Simulation summary

| formula | space group | method | result | expt. |
|---|---|---|---|---|
| CsIn₃Br₄ | Pmmn | r2SCAN+rVV10 | theoretical density 4.76 g/cc; signed distance to the hull of all other phases (positive above) 34 meV per atom; atomisation energy per atom 2.88 eV atom⁻¹ | - |
| α2-Ti₃Al | - | r2SCAN | theoretical density 4.28 g/cc; signed distance to the hull of all other phases (positive above) -41 meV per atom; atomisation energy per atom 4.71 eV atom⁻¹; density of states at the Fermi level 0.53 per eV per atom | density = 4.2 g/cm³ |
| Ba₃Au₂Al₂ | Immm | r2SCAN | theoretical density 6.28 g/cc; atomisation energy per atom 3.41 eV atom⁻¹; density of states at the Fermi level 0.641 per eV per atom | - |
| YBr₃ | R3̄ | r2SCAN+D4 | theoretical density 3.87 g/cc; signed distance to the hull of all other phases (positive above) -251 meV per atom | density = 3.95 g/cm³ (FeCl3 type) |
| LuTeBr | P2₁/m | r2SCAN+D4 | theoretical density 6.17 g/cc | - |
| Ba2CeAg2S5 | C2/m | r2SCAN+rVV10 | theoretical density 5.21 g/cc; signed distance to the hull of all other phases (positive above) -21 meV per atom; atomisation energy per atom 4.75 eV atom⁻¹ | - |
| CaNb₂CN₂ | P3̄m1 | PBE | theoretical density 6.18 g/cc; signed distance to the hull of all other phases (positive above) -16 meV per atom; atomisation energy per atom 6.70 eV atom⁻¹; density of states at the Fermi level 0.20 per eV per atom | - |
| K₃TiF₇ | R3̄m | r2SCAN | theoretical density 2.65 g/cc; signed distance to the hull of all other phases (positive above) 39 meV per atom; atomisation energy per atom 4.60 eV atom⁻¹ | - |